Simulation summary

vdW-DF-C09 predicts that Ir3Cu (P4/mmm, tetragonal) (remark: without LO-TO splitting) has an ω_max(Γ) of 240 1/cm.